Simulation summary

Q: What does r2SCAN+rVV10 give for Ir single atom on a free-standing 1H-WSe2 monolayer with a single O-for-Se substitution in the top Se layer (remark: this method missed its lab check; the saddle is unconfirmed)?
A: The energy at the top of the pass-through barrier, relative to the atom far from the sheet is -0.99 eV, the transition-state energy of through-layer migration, bulk iridium as reference is 6.59 eV and the energy relative to an adatom on the pristine sheet at the transition state for passing through is 1.56 eV.

Q: What does r2SCAN+rVV10 give for one oxygen atom on suspended defect-free graphene (remark: r2SCAN+rVV10 missed the one such barrier measured; bonds of the sheet break open)?
A: The ΔE from the free atom to the saddle point for through-sheet diffusion is 3.45 eV and the energy relative to ½ O2 (at the transition state for passing through) is 6.26 eV.

Task: estimate the rev-vdW-DF2 on r2SCAN+rVV10 geometries result for one Pd atom on free-standing pristine monolayer 1T-ZrS2 (remark: the same calculation in r2SCAN+rVV10 missed its lab check; may not be converged).
Answer: energy at the top of the pass-through barrier, relative to the atom far from the sheet -1.19 eV

Q: What does rev-vdW-DF2 on r2SCAN+rVV10 geometries give for one Rh atom on free-standing monolayer 1T-PtSe2 with one Pt vacancy (remark: the same calculation in r2SCAN+rVV10 missed its lab check; may not be converged)?
A: The energy at the top of the pass-through barrier, relative to the atom far from the sheet is -3.48 eV and the energy relative to an adatom on the pristine sheet at the transition state for passing through is -0.14 eV.